First-principles data

rocksalt KBr (Fm-3m)
functional: GW (G0W0 from PBE)
calculated E_gap: 7.09 eV
observed: band gap 7.4 eV (rock salt, mostly low-temperature values)

Ga2AsBr (Pmn21)
functional: DFT-PBEsol
remark: doubtful
ε_s: 17.3

(010) GeSiN2O surface (Cc), 8.5 Å film
functional: DFT-PBEsol
valence band maximum below the vacuum level: 6.61 eV

B1 HfC
functional: DFT (LDA)
mean atomic volume: 12.0 Å³ per atom